DFT results

- (101)-oriented alpha-cristobalite SiO2 with 4.9 Q3 Si-OH surface sites per nm², band of the Si-O stretch of OH bonded to Si (mixed with the bend of OH bonded to Si; motion of the slab's own bonds; 5 modes per cell) at the reacting site before the step O-H* + RuCp2 → O-Ru(C5H5)* + CpH, 1.6 nm² cell: r2SCAN+rVV10 (remark: such values missed their lab check in r2SCAN+rVV10) harmonic wavenumber of the band's lowest mode 891 cm-1, harmonic wavenumber of the band's highest mode 957 cm-1